r2SCAN ΔSCF gives Y on Sn's site next to a vacancy of Sn in alpha-SnO (space group P4/nmm) (charge -1, atom: Y with 5 O at 2.18 to 2.28 Å, part of the defect) (remark: such values missed their lab check, which had only other elements; less sure, as charge may have moved towards the hole) an Y 3d core-level shift with respect to Y_Sn in the +1 charge state of -0.74 eV and a final-state contribution to the Y 3d core-level shift relative to Y on the Sn site in charge state +1 of 0.26 eV.
HSE06 ΔSCF on r2SCAN geometries predicts that Si on Y's site next to a vacancy of O in cubic Y2O3 (space group Ia-3) (charge -3, on the Y site with 6 O at 2.25 to 2.33 Å, atom: Y with 5 O at 2.28 to 2.34 Å and 1 Si at 2.82 Å, 2.4 Å from the defect) (remark: such values missed their lab check, which had only other elements) has an Y 3d core-level shift relative to the same site in the perfect crystal of -1.53 eV and an Y 3d binding energy minus its site-averaged value in the defect-free lattice of -1.45 eV.
PBEsol ΔSCF on r2SCAN geometries gives Y on Zr's site next to a vacancy of O in monoclinic ZrO2 (space group P21/c) (charge -1, on the O site with 3 Zr at 2.05 to 2.16 Å, atom: Y with 6 O at 2.16 to 2.38 Å, part of the defect) (remark: such values missed their lab check, which had only other elements) an Y 3d core-level shift with respect to Y_Zr in the -1 charge state of -0.19 eV.